Calculated properties

[r2SCAN+rVV10] body-centered cubic Na (110)/tetragonal CrO2 (110) interface, fit 3: work of separation = 2.64 J/m², shortest distance across = 2.16 Å, contact potential = -3.17 eV
[r2SCAN+rVV10] cubic Rb2O (111)/trigonal SnS2 (0001) interface: work of separation = 0.523 J/m², shortest distance across = 3.27 Å, interface dipole = -3.54 eV
[r2SCAN+rVV10 with HSE06 band edges] hexagonal CdSe (10-10) grown on monoclinic Y2SiO5 (10-1): valence offset (film less substrate) = 2.41 eV, conduction offset (film less substrate) = -2.69 eV
[r2SCAN+rVV10 with HSE06 band edges] cubic AgCl (110) grown on ilmenite-type CaSnO3 (10-14), fit 3: valence offset (film less substrate) = 1.06 eV, conduction offset (film less substrate) = -1.39 eV
[r2SCAN meta-GGA] SrCd4Sn2 (space group #65): shear modulus = 13 GPa, Young's modulus = 35 GPa
[r2SCAN+rVV10] orthorhombic Sb2Se3 (100)/tetragonal AgAlSe2 (101) interface: work of separation = 0.264 J/m², shortest distance across = 2.49 Å, interface dipole = -0.806 eV
[HSE06 + SOC] InxAl1−xAs (x = 0.5)–InxAl1−xAs (x = 0.75) heterointerface, pseudomorphic on In0.5Al0.5As(001): electron barrier from the first layer into the second = -0.344 eV, hole barrier from the first layer into the second = -0.219 eV, computed first layer's gap = 1.44 eV, computed second layer's gap = 0.881 eV
[r2SCAN+rVV10] hexagonal Ru7B3 (0001)/trigonal AgScSe2 (0001) interface, fit 3 (remark: this method failed a lab check: work of separation): work of separation = 2.32 J/m²
[r2SCAN+rVV10] Mo (110)/Sc2Si2O7 (111) (remark: this method failed a lab check: a work of adhesion's change between two substrates): work of separation = 1.73 J/m², work of adhesion (at most twice the metal's surface energy) = 1.73 J/m², contact angle = 119 degrees
[r2SCAN+rVV10] trigonal ZrS2 (0001)/cubic AlP (110) interface: work of separation = 0.269 J/m², shortest distance across = 2.36 Å, interface dipole = 0.0761 eV
[r2SCAN meta-GGA] TiTa3C4 (space group #221): shear modulus = 233 GPa, Young's modulus = 564 GPa
[r2SCAN meta-GGA] InNbO3 (space group R-3): shear modulus = 18 GPa, Young's modulus = 44 GPa